{"compound": "cubic Cs2Pb2O3", "space_group": "I213, cubic", "system": "300 K", "method": "r2SCAN+rVV10", "median mean free path of heat carriers [nm]": 28, "median speed of heat-carrying phonons [km/s]": 1.3, "median lifetime of heat-carrying phonons [ps]": 19}
{"compound": "Ba3Zr2TiO9", "space_group": "P-3m1", "system": "at 600 K", "method": "r²SCAN", "median mean free path of heat carriers [nm]": 2.1, "median speed of heat-carrying phonons [km/s]": 3.2, "median lifetime of heat-carrying phonons [ps]": 1.3}
{"compound": "Rb2Pd3S4", "space_group": "Fddd", "system": "at 300 K", "method": "r²SCAN", "median mean free path of heat carriers [nm]": 7.7, "median speed of heat-carrying phonons [km/s]": 1.7, "median lifetime of heat-carrying phonons [ps]": 5.0}
{"compound": "orthorhombic AlVO4", "space_group": "Cmcm, orthorhombic", "system": "600 K", "method": "r²SCAN", "median mean free path of heat carriers [nm]": 17, "median speed of heat-carrying phonons [km/s]": 4.1, "median lifetime of heat-carrying phonons [ps]": 3.9}
{"compound": "tetragonal BaNd2CoS5", "space_group": "I4/mcm, tetragonal", "system": "300 K", "method": "r²SCAN", "median mean free path of heat carriers [nm]": 17, "median speed of heat-carrying phonons [km/s]": 2.4, "median lifetime of heat-carrying phonons [ps]": 7.1}
{"compound": "tetragonal Ba4BiAsO", "space_group": "I4mm, tetragonal", "system": "300 K", "method": "r2SCAN+rVV10", "median mean free path of heat carriers [nm]": 13, "median speed of heat-carrying phonons [km/s]": 1.8, "median lifetime of heat-carrying phonons [ps]": 6.4}
{"compound": "güggenite (Cu2MgO3)", "system": "600 K", "method": "r²SCAN", "median mean free path of heat carriers [nm]": 32, "median speed of heat-carrying phonons [km/s]": 3.4, "median lifetime of heat-carrying phonons [ps]": 9.5}
{"compound": "orthorhombic Ba2Gd(CO3)2F3", "space_group": "Pbcn, orthorhombic", "system": "300 K", "method": "r²SCAN", "median mean free path of heat carriers [nm]": 21, "median speed of heat-carrying phonons [km/s]": 2.2, "median lifetime of heat-carrying phonons [ps]": 8.0}